DFT results

At the r2SCAN ΔSCF on r2SCAN+rVV10 geometries level, a surface Hf atom (bonded to 6 O, and to O of the adsorbate; 0.9 Å below the adsorbate-free surface's top heavy atom; one of 2 alike) beside intact adsorbed CoCp(CO)2 on bare monoclinic HfO2(-111) (coverage 0.76 per nm²) (remark: its lab check passed, but had no case like this; less sure, as electrons probably drifted into a level that the hole pulls down; less sure for a transition metal in a compound) shows a core-level Hf 4f7/2 binding-energy shift (relative to the substrate's own line) of 0.03 eV and a final-state (screening) part of the Hf 4f7/2 shift (relative to the substrate's own line) of 0.02 eV.